We ran r2SCAN meta-GGA on Ti3BeB4C (space group Amm2) and found that its net magnetic moment is 0.00 μB/atom.